compound	space group	case	method	remark	result
a-In–Ga–Zn–O with cation ratio In:Ga:Zn = 1:2:1	-	O atom (bonded to 3 Ga and 1 Zn; 3.45 Å from the defect) at an O vacancy with one H 2.4 Å away (charge -1; as H on metal; the missing O was bonded to 3 Ga; the metals nearest to the vacant site are Ga at 1.4 Å, Zn at 2.0 Å, Ga at 2.3 Å, Zn at 3.0 Å and Ga at 3.2 Å)	DFT (r2SCAN)	such values missed their lab check; a learned potential made the glass; metals trap two of the electrons, and in HSE06 such forms are almost never as stable as charge +1; the sign means little, as η is near 1	¹⁷O C_Q -2.26 MHz; EFG tensor asymmetry 0.90
reaction Ru(chd)(CO)3* + O* → Ru(CO)3* + cyclo[CH(O)CH2CH2CHCHCH]* on Ru(10-15)	-	chd: 1,3-cyclohexadiene	harmonic transition-state theory on r2SCAN+rVV10//rev-vdW-DF2	the same calculation in rev-vdW-DF2 missed its lab check on barriers; the barrier may be far too high, as the path may not begin at the reactant's lowest pose; only an estimate, as no saddle converged	log10 of the forward rate constant in site⁻¹ s⁻¹ at 200 °C and unit coverages -18.9; log10 of the forward rate constant in site⁻¹ s⁻¹ at 300 °C and unit coverages -13.0; log10 of the forward rate constant in site⁻¹ s⁻¹ at 400 °C and unit coverages -8.9
a-In–Ga–Zn–O with cation ratio In:Ga:Zn = 2:3:1	-	Ga atom (bonded to 4 O; 3.59 Å from the defect) at interstitial H (charge -1; as H on metal; nearest metals Ga at 1.6 Å, In at 1.9 Å, Ga at 2.9 Å, In at 3.3 Å and Ga at 3.4 Å)	LAK on r2SCAN geometries	such values missed their lab check; a learned potential made the glass; usually not the lowest form at this charge; includes a lasting rearrangement of the glass	⁷¹Ga quadrupole coupling constant (C_Q) 17.2 MHz
Mo	Im-3m	complex of an interstitial O atom and a substitutional S_Mo defect, supercell of 108 sites, d_pair = 2.39 Å, no host neighbors in common, CN(O–Mo) = 5	RPBE on rescaled r2SCAN geometries	not checked against measurements; the interaction reaches far, so further shells and periodic images may matter	E_bind (> 0 attractive, < 0 repulsive) 1.702 eV
Ta4N5	I4/m	point defect Ru_Ta	DFT (r2SCAN)	not checked against measurements	defect formation energy of dissolved Ru, chemical potentials fixed by bulk Ru and bulk Ta 3.74 eV
clean W(110)	-	reaction GaMe3 → GaMe2* + Me* (dissociative adsorption), lateral cell area of 1.13 nm²	rev-vdW-DF2//r2SCAN+rVV10	not checked against measurements	adsorption energy before reaction (negative if bound) -1.65 eV; reaction energy with the separated reactants as the zero of energy, to the product -2.60 eV; reaction energy at the most stable site found, from separated reactants to product -2.68 eV
single Zn atom adsorbed on Rh(100)	-	-	RPBE	the same calculation in r2SCAN+rVV10 missed its lab check on metal adatoms	E_ad, free-atom reference (negative for exothermic adsorption) -1.710 eV
reaction Rh(CO)* → Rh* + CO* on Si-terminated MnP-type RhSi(011) (axes b < a < c) precovered with 15.2 Si per nm²	-	lateral cell area: 1.58 nm²	harmonic transition-state theory on r2SCAN+rVV10//rev-vdW-DF2	the same calculation in rev-vdW-DF2 missed its lab check on clean surfaces' barriers; the surface itself rearranges	log10(k_1/s⁻¹), forward step, T = 200 °C -1.0; log10(k_1/s⁻¹), forward step, T = 300 °C 1.3; log10(k_1/s⁻¹), forward step, T = 400 °C 2.9
AlEt3 adsorbed on fluorinated β-Ga2O3(010), with 2.9 terminal F and 8.7 bridging F per nm²	-	coverage 0.73 per nm², reacted: split into AlC2H5 (on F) and 2 × C2H5 (on Ga), 2 Al-C bonds opened	ωB97M-V//r2SCAN+rVV10	not checked against measurements; counts from the monomer, though the vapour can be largely dimers; the surface is metastable, as it has a lower form; other products may be lower	energy of reactive adsorption from the gas phase, negative for exothermic adsorption -4.23 eV
a-In–Ga–Zn–O with cation ratio In:Ga:Zn = 1:1:2	-	In atom (bonded to 5 O; 3.88 Å from the defect) at an O vacancy holding one H (charge -1; as H on metal; the missing O was bonded to 1 In, 1 Ga and 1 Zn; nearest metals Ga at 1.7 Å, In at 2.2 Å, Zn at 2.4 Å, Zn at 3.1 Å and Zn at 3.2 Å)	DFT (r2SCAN)	such values missed their lab check, which had only other elements; a learned potential made the glass; it may ionize in a larger cell; metals trap two of the electrons, and in HSE06 such forms are almost never as stable as charge +1	C_Q (e²qQ/h) of ¹¹⁵In 227 MHz; EFG tensor asymmetry 0.63
non-crystalline Si2N2O with functional groups at areal densities of 1.7 nm⁻² (NH2), 3.4 nm⁻² (OH) and 3.4 nm⁻² (NH)	-	etch step (*NH)(*O)SiF2 + HF(g) + HF(g) → (*NH)SiF3 + *OH + HF(g) (HF breaking the Si-O back bond, with a second HF as the proton's relay; once the site has reacted with 1 HF), at the Si that loses its 1.62 Å bond, starting from F at 1.58 and 1.60 Å, O at 1.62 Å and N at 1.68 Å, 1.18 nm² surface cell	HSE06-D3(BJ)//r2SCAN+rVV10	not checked against measurements; one patch of a glass that a learned potential made; one site of one small amorphous model; the surface is metastable, as it has a lower form	rxn energy (sep. reactants → sep. products, best site found) -0.67 eV
amorphous InGaO_x (In/Ga = 2/1)	-	O atom (bonded to 2 In and 2 Ga; to 1 In and 2 Ga without the defect; 3.20 Å from the defect) at an O vacancy (charge 0; the missing O was bonded to 2 In and 2 Ga; nearest metals In at 1.8 Å, Ga at 1.8 Å, In at 2.1 Å, Ga at 2.3 Å and Ga at 3.7 Å)	DFT (r2SCAN)	not checked against measurements; a learned potential made the glass; with the core hole its sign may differ	initial-state O 1s core-level binding energy shift relative to the O average in the defect-free film -0.39 eV; initial-state ΔBE(O 1s) vs. the same atom without the defect -0.34 eV
HfO2	Pca21	Ti on Hf's site next to interstitial O, charge +1, spin 1/2, about C1 symmetry, nucleus: O with 1 Ti at 1.99 Å and 2 Hf at 2.09 to 2.12 Å, 3.34 Å from the atom with the most spin	hybrid DFT (HSE06)	this charge is never the stable one; the electron may be partly the host's own	¹⁷O principal hyperfine coupling constant (smallest in magnitude) -0.34 MHz; ¹⁷O A-tensor eigenvalue of intermediate magnitude -0.49 MHz; principal component of A(¹⁷O) with the largest absolute value -10.9 MHz; core contribution to the ¹⁷O Fermi contact term 2.80 MHz
(La, Sc) co-substituted perovskite BaTiO3 (4 La on Ba sites and 4 Sc on Ti sites per 8 formula units)	-	one SQS realization, stress-free, space group Cc, pseudocubic lattice axes a ≤ b ≤ c, monodomain at 0 K, mechanically clamped	r2SCAN+rVV10 with PBEsol's Born charges and ε∞	this method missed its lab check; the cell is polar, so this may be a frozen ferroelectric's response	relative permittivity ε_r in the b direction from the D–E chord between ±1 MV/cm 53.0; induced polarization along b at 1 MV/cm (stiffer sense) 4.13 μC cm⁻²; energy-storage density W at E = 1 MV/cm (E ∥ b, stiffer polarity) 2.02 J/cm³; P(1 MV/cm) − P(0) along the softer sense of b 5.07 μC cm⁻²; stored energy density at 1 MV/cm along the b axis for the softer field polarity 2.69 J/cm³
aqueous Ge–Ge bond scission in the Ge model cluster Ge(GeH3)(OH)2–GeH3 by HF	-	associative pathway, 4 additional explicit waters, etchant concentration 1 mol/L	PBE0-D3(BJ)/SMD//B3LYP-D4	this method missed its lab check; the change with temperature is unreliable; ωB97M-V's barriers for Ge and SiGe are far above those from measured etch rates	log₁₀(k_TST/s⁻¹) per bond (80 °C, [etchant] = 1 M) -8.1
CH3CH2CH* dissociation to CH3CH2C* + H* at the (100) surface of iridium	-	-	optB88-vdW//rev-vdW-DF2	not checked against measurements	ΔE_r (each adsorbed species calculated separately) -0.70 eV
clean (110)-oriented GaP surface	-	reaction Te (adatom) + P (top layer) → Te (top layer) + P (adatom) (incorporation of an adatom), lateral cell size 1.25 nm²	HSE06-D3(BJ)//r2SCAN+rVV10	not checked against measurements	ΔE_inc, negative for favorable incorporation 0.24 eV
α-cristobalite SiO2(101) with a single-silanol density of 4.9 nm⁻²	-	band of the antisymmetric Si-O stretch of O bonded to Mg and two Si (mixed with the bend of OH bonded to Si; 2 modes per cell) at the reacting site before the step Mg-O-H* + Hf(NMe2)4 → Mg-O-Hf(NMe2)3* + HNMe2 (earlier: MgCp2 binds at O-H and loses Cp as CpH, then H2O replaces the grafted group's Cp with OH, releasing CpH), A_cell = 1.6 nm²	DFT (PBEsol)	other bonds also changed, which the equation doesn't show	mean bond length ⟨r⟩ of the stretching bonds 1.665 Å
ZrHfO4	Pc	C_O-C_O associate, polar orthorhombic phase, Hf and Zr in alternate (001) planes, charge -1, spin 1/2, on the O site with 2 Hf and 2 Zr at a mean 2.19 Å and the O site with 2 Hf and 2 Zr at a mean 2.19 Å, about C1 symmetry, nucleus: Zr with 6 O at 2.04 to 2.76 Å and 2 C at 2.17 to 2.21 Å, 2.21 Å from the atom with the most spin	PBEsol on HSE06 geometries	this charge is never the stable one	net spin within the atom's Voronoi cell 0.018 electrons
crystalline ZnSe (F-43m) containing 6.25 Li_Zn impurities per hundred Zn sites (1.4×10²¹ cm⁻³)	-	periodic neutral impurities, r2SCAN lattice of the undoped host, spin-orbit coupling neglected	HSE06 on r2SCAN geometries	not checked against measurements	hole Fermi energy E_v − E_F of the undoped host at equal hole density in the rigid-band approximation 0.231 eV; rigid-band density of states at the Fermi level of the undoped host at the same hole concentration 9.2e+21 per eV per cm³
wurtzite GaN	-	Be_Ga-V_N associate, overall spin moment 1 μB when the defect charge is +1, 0 μB when it is 0	DD-r2SCAN	one charge is never the lowest (negative U); such values missed their lab check	Franck–Condon energy E_FC in final charge state +1, from the ground-state geometry of initial charge state 0 0.91 eV; S (q = +1, from the q = 0 geometry) 37; effective phonon energy ħΩ in charge state +1, along the +1/0 configuration coordinate 22 meV; Franck–Condon energy E_FC in final charge state 0, from the ground-state geometry of initial charge state +1 1.01 eV; S (q = 0, from the q = +1 geometry) 36; effective phonon energy ħΩ in charge state 0, along the +1/0 configuration coordinate 25 meV
amorphous GaZnO_x (Ga/Zn = 1/5)	-	O atom (bonded to 2 Ga and 1 Zn; 2.77 Å from the defect) (the higher in coupling of 2 such) at an O vacancy holding two H (charge 0; as two H on metals; the missing O was bonded to 1 Ga and 3 Zn; nearest metals Zn at 1.6 Å, Ga at 2.0 Å, Zn at 2.2 Å, Zn at 2.3 Å and Ga at 3.3 Å)	HSE06 on r2SCAN geometries	such values missed their lab check; a learned potential made the glass	¹⁷O C_Q 5.39 MHz
CuAl2	I4/mcm	La on Cu's site, rich limits set by the pure elements or spontaneous vacancies, ignoring other compounds	DFT (r2SCAN)	not checked against measurements; the whole cell distorts, so it may depend on the cell's size	dissolution energy of La from bulk La (Cu-rich) 3.36 eV; dissolution energy of La from bulk La (Al-rich) 2.88 eV
Si(100)-(2×1), with one H on each dimer atom	-	band of the B-H stretch of BH bonded to B and Si (one mode per cell) at the reacting site after the step Si-H* + B2H6 → Si-B2H5* + H2, 1.2 nm² cell	r2SCAN+rVV10	the product may have lower forms	harmonic frequency ω 2610 cm-1; anharmonic vibrational frequency in the Morse approximation 2510 cm-1; harmonic wavenumber ν̃ of the deuterated analogue (D instead of H) 1925 cm-1